Calculated properties

rev-vdW-DF2 with HSE06 band edges predicts that Mo_Al in Ga3AlP4 (P-43m) (ordered compound, μi set to the pure elements) (remark: not checked against measurements) has a formation energy for EF in the middle of the band gap of 3.04 eV and a q minimizing the formation energy E_f(q) at EF = Eg/2 above the VBM of 0.00 e.